| compound | theory | interface energy [J/m²] |
|---|---|---|
| Ta2B/diamond (111) stack | r2SCAN meta-GGA | 3.35 |
| PdTe2/3C-SiC (001) stack | r2SCAN meta-GGA | 1.32 |
| VNi3/ZnO (000-1) stack | r2SCAN meta-GGA | 0.01 |
| Hf2Cu/InAlP2 (001) stack | r2SCAN meta-GGA | -0.42 |
| Rh2Si/Si (110) stack, with interfacial S | r2SCAN meta-GGA | -0.05 |
| Er3Si5/Si (110) stack, with interfacial Pt | r2SCAN meta-GGA | -0.23 |
| V3Ir/AlGaSb2 (110) stack | r2SCAN meta-GGA | 0.94 |
| WGe2/AlAs (001) stack | r2SCAN meta-GGA | 1.46 |
| ZrPt3/InGaP2 (001) stack | r2SCAN meta-GGA | 0.76 |
| PdZn/GaN (0001) stack | r2SCAN meta-GGA | 1.39 |
| RhTe/ZnSe (001) stack | r2SCAN meta-GGA | 0.68 |
| Hf4CuSi4/GaAs (001) stack | r2SCAN meta-GGA | 0.49 |
| Pd2B/Si (111) stack | r2SCAN meta-GGA | 0.12 |
| Tb/ZnS (001) stack | r2SCAN meta-GGA | -3.52 |
| TiPdGe/InAlAs2 (110) stack | r2SCAN meta-GGA | 0.93 |
| Ag3In/AlSb (001) stack | r2SCAN meta-GGA | 0.64 |